DFT results

At the DFT (LDA) level, a (110) slab of FeSi2 (about 8 Å thick, with cobalt in place of the outermost iron) shows a work function φ of 4.92 eV.
At the DFT-HSE06 level, the (010) surface of Pt5Al (space group Cmmm) (17.5 Å film) shows a work function φ of 5.47 eV.
At the DFT-PBEsol level, the (100) surface of Y2HfP3 (space group I4/mmm, #139) (film thickness 11.6 Å) shows a work function φ of 3.59 eV.
According to r2SCAN+D3(BJ)-ATM, the (11-20) surface of Hf4CN3 (space group P-3m1, #164) (film thickness 7.9 Å) has a work function φ of 3.91 eV.